Computed values

When a magnesium substitutional on lithium (MgLi) in tetragonal LiO in P42/mnm, #136 (on 1 of 16 sublattice sites) is calculated with PBEsol, the energy of substitution is -0.9 eV.
When a zinc substitutional on palladium (ZnPd) (site 3 of 4) in rhombohedral Pd20Te7 in R-3, #148 (on 1 of 20 sublattice sites) is calculated with PBEsol, the energy of substitution is 0.0 eV.
When W substituting for Ti in Ti3Se4 in P63/m (1 in 12) is calculated with PET-OMat-S (machine-learned potential), the energy of substitution is 2.5 eV.
When an iodine substitutional on selenium (ISe) (site 5 of 6) in monoclinic TaW3S2Se6 in Pm, #6 (on 1 of 12 sublattice sites) is calculated with r²SCAN+rVV10+SOC (remark: doubtful: it includes the strain energy of another functional's geometry), the energy of substitution is 1.5 eV.
We ran PBEsol on a substitutional nickel impurity (NiTi) in hcp Ti (on 1 of 36 sublattice sites) and found that its energy of substitution is -0.1 eV.
When P substituting for S (site 2 of 3) in a sheet of Sn2S3Te (1 in 18) is calculated with r²SCAN+SOC (remark: doubtful: it includes the strain energy of another functional's geometry), the energy of substitution is 1.8 eV.
We ran r2SCAN on a silver substitutional on selenium (AgSe) (site 2 of 3) in monoclinic HfSe3 in P21/m, #11 (on 1 of 24 sublattice sites) (remark: doubtful: it includes the strain energy of another functional's geometry) and found that its energy of substitution is 0.5 eV.
When a bismuth substitutional on indium (BiIn) in rhombohedral Sc3InS in R-3m, #166 (on 1 of 7 sublattice sites) is calculated with r2SCAN, the energy of substitution is 0.4 eV.
When a sulfur substitutional on oxygen (SO) in monoclinic MgH4O2At2 in C2/m, #12 (on 1 of 8 sublattice sites) is calculated with PBEsol, the energy of substitution is 3.3 eV.
We ran MS-PBEl on a zirconium substitutional on hafnium (ZrHf) in tetragonal HfNi2Si2 in P4/nmm, #129 (on 1 of 8 sublattice sites) (remark: doubtful: it includes the strain energy of another functional's geometry) and found that its energy of substitution is -0.3 eV.
When Ag substituting for Ta in TaSi2 in P3212 (1 in 9) is calculated with HSE06 (remark: doubtful: it includes the strain energy of another functional's geometry), the energy of substitution is 4.4 eV.
When an iodine substitutional on sulfur (IS) (site 2 of 3) in trigonal Pb6S5Se in P-3m1, #164 (on 1 of 15 sublattice sites) is calculated with PBEsol, the energy of substitution is 0.5 eV.
We ran AM05 on a germanium substitutional on tin (GeSn) in trigonal MgPbSnS3 in P3m1, #156 (on 1 of 4 sublattice sites) (remark: doubtful: it includes the strain energy of another functional's geometry) and found that its energy of substitution is 0.5 eV.
We ran LDA on a gallium substitutional on tin (GaSn) in tetragonal Ag6SnSb in P4/mmm, #123 (on 1 of 4 sublattice sites) (remark: doubtful: it includes the strain energy of another functional's geometry) and found that its energy of substitution is 0.0 eV.
When an arsenic substitutional on tin (AsSn) in tetragonal Ti2NbSn in P42/mmc, #131 (on 1 of 8 sublattice sites) is calculated with r2SCAN, the energy of substitution is -0.8 eV.
When a sulfur substitutional on oxygen (S_O) (5-fold site) in palmierite-type Sr3V2O8 (on 1 of 32 sublattice sites) is calculated with r²SCAN+D3(BJ)-ATM, the energy of substitution is 3.1 eV.
We ran PBEsol on a vanadium substitutional on titanium in tetragonal ordered Zr0.5Ti0.5PdCuAl in P-4m2, #115 (on 1 of 4 sublattice sites) and found that its energy of substitution is 1.1 eV.
When a boron substitutional on germanium (BGe) in cubic Ge3P4 in P-43m, #215 (on 1 of 24 sublattice sites) is calculated with PET-MAD-S 1.6 (machine-learned potential), the energy of substitution is 0.3 eV.
We ran mBEEF on a phosphorus substitutional on oxygen (PO) in orthorhombic RaPdO2 in Cmcm, #63 (on 1 of 16 sublattice sites) (remark: doubtful: it includes the strain energy of another functional's geometry) and found that its energy of substitution is 3.3 eV.
When Ni substituting for Pd in Pd3Au3Ga2 in P-62m (1 in 9) is calculated with r2SCAN, the energy of substitution is 0.8 eV.
When N substituting for P in Mg2Sn2PAs3 in C2 (1 in 4) is calculated with r2SCAN, the energy of substitution is 0.8 eV.
We ran SevenNet-l3i5 (machine-learned potential) on an arsenic substitutional on selenium (AsSe) (site 3 of 3) in monoclinic Ta2PdSe6 in C2/m, #12 (on 1 of 30 sublattice sites) (remark: doubtful: it includes the strain energy of another functional's geometry) and found that its energy of substitution is 0.9 eV.
When Hg substituting for Zn in Ba3Sr3AgZn2 in P31m (1 in 6) is calculated with AM05 (remark: doubtful: it includes the strain energy of another functional's geometry), the energy of substitution is -1.0 eV.
We ran MS0 on Cu substituting for Ga in TlSe-type InGaTe2 in I4/mcm (1 in 8) (remark: doubtful: it includes the strain energy of another functional's geometry) and found that its energy of substitution is 1.1 eV.